Computed values

r²SCAN gives a thin (100)-oriented layer of KAuBr<sub>3</sub> (film thickness ~11 Å, plane indexed on the ordered lattice) a VBM depth below vacuum of 5.53 eV.
GGA-PBEsol gives the (10-11) facet of Mn<sub>3</sub>Fe (P6<sub>3</sub>/mmc) (film thickness 11.5 Å) a WF of 4.64 eV.
SevenNet-0 (machine-learned potential) predicts that the (110) facet of Y<sub>2</sub>NiZn (P4/mmm) (film thickness 4.8 Å) has a surface energy γ of 0.73 J/m^2.
HSE03 predicts that the point defect Al<sub>Hf</sub> in hexagonal HfB<sub>2</sub> (12.5% Al substitution) has a density of electronic states g(E) within roughly 0.4 eV on either side of the Fermi level of 0.078 states/eV per atom.
EAM (force field) gives the (0001) facet of Au<sub>3</sub>Cu (P6<sub>3</sub>/mmc) (film thickness 11.7 Å) a surface energy γ of 1.27 J/m^2.
r²SCAN gives the neutral point defect V<sub>Ir</sub> in La<sub>2</sub>RuIrP<sub>2</sub>O<sub>2</sub> (P-4m2) (simulation box of 32 atoms) a density of electronic states g(E) within roughly 0.4 eV on either side of the Fermi level of 0.160 states/eV per atom.
SevenNet-0 (machine-learned potential) gives BaInAs (Pnma) a Debye temperature (elastic) of 147.4 K.
GGA-PBEsol predicts that Sc8C2O (C2/m) has a density of electronic states g(E) within roughly 0.4 eV on either side of the Fermi level of 1.044 states/eV per atom.
mBEEF predicts that the point defect As<sub>Si</sub> (site 2 of 3) in V<sub>3</sub>CoNi<sub>2</sub>Si<sub>3</sub> (P3m1) (1/12 substitution) (remark: doubtful: it includes the strain energy of another functional's geometry) has a substitution energy of -0.95 eV.
GGA-PBEsol gives Co<sub>4</sub>NiCu<sub>2</sub> (R-3m) a lowest zone-center optical phonon frequency (negative if imaginary) of 62.80 cm⁻¹.
r²SCAN predicts that Al substituting for Zn in Ir2Zn2Ga (P4/mbm) (1 in 12) has a substitution energy of -0.77 eV.
HSE06 gives YZnRhGe<sub>2</sub> (I-4m2) (remark: doubtful: it includes the strain energy of another functional's geometry) an E<sub>f</sub> of -0.77 eV per atom.
r²SCAN gives the (110) facet of NaCl-type NpTe (film thickness 10.8 Å) a surface energy γ of 0.39 J/m^2.
GGA-PBEsol predicts that the (10-10) surface of CmCl3 (P63/m) (19.1 Å film) has a net spin moment of 1.75 μB/atom.
r²SCAN+SOC gives the neutral point defect V<sub>Te</sub> (site 3 of 4) in ordered Zr<sub>0.75</sub>Ti<sub>0.25</sub>Te<sub>2</sub> (C2/m) (24 atoms per supercell, pure elements as reference) (remark: doubtful: it includes the strain energy of another functional's geometry) a formation energy E<sub>f</sub> of 2.90 eV.
AM05 predicts that the neutral point defect V<sub>Pt</sub> (3-fold site) in Ca<sub>3</sub>Pt<sub>4</sub>Si<sub>2</sub> (C2/m) (simulation box of 27 atoms) has a density of electronic states g(E) within roughly 0.4 eV on either side of the Fermi level of 0.479 states/eV per atom.
r²SCAN gives Cs<sub>3</sub>Tl<sub>2</sub>GaO<sub>6</sub> (C2/m) a volume of 17.1 Å^3/atom.
r²SCAN gives the point defect Bi<sub>Ti</sub> (11-fold site) in Ti<sub>2</sub>Sn (P6<sub>3</sub>/mmc) (1/24 substitution) a unit cell dimension a of 4.768 Å, a cell parameter along the c axis of 5.668 Å, a doped-site bond distance d<sub>avg</sub>, averaged over the 11 nearest neighbours of 3.012 Å and a change in cell volume per atom of 2.487 %.
MACE-MPA-0 (machine-learned potential) gives the neutral point defect Zn<sub>i</sub> in Hf<sub>3</sub>Pt<sub>2</sub>PdZnIn<sub>2</sub> (Cm) (27 atoms per supercell, pure elements as reference) a formation energy E<sub>f</sub> of 2.32 eV.
r²SCAN gives the point defect Al<sub>Mg</sub> in MgPd<sub>4</sub>In<sub>3</sub> (I4/mmm) (1/4 substitution) a unit cell dimension a of 4.559 Å, a cell parameter along the c axis of 13.05 Å, a doped-site bond distance d<sub>avg</sub>, averaged over the 8 nearest neighbours of 2.689 Å and a change in cell volume per atom of -0.437 %.
GGA-PBEsol gives the point defect Co<sub>Nb</sub> in Mg<sub>3</sub>Nb<sub>6</sub>O<sub>11</sub> (P-3m1) (1/12 substitution) a net spin magnetic moment per cell of 2 Bohr magnetons and a largest on-site spin moment of 1.851 Bohr magnetons.
sX-LDA gives Mg2LaPd (Cmcm) a density of electronic states g(E) within roughly 0.4 eV on either side of the Fermi level of 0.526 states/eV per atom.
r²SCAN predicts that the (100) facet of TaRuRhGe (I-4m2) (film thickness 4.0 Å) has a density of electronic states g(E) within roughly 0.2 eV on either side of the Fermi level of 0.577 states/eV per atom.
HISS predicts that the (101) facet of Pd<sub>5</sub>Zn<sub>4</sub>Al (P4/mmm) (film thickness 9.0 Å) (remark: doubtful: it includes the strain energy of another functional's geometry) has a surface energy γ of 1.65 J/m^2.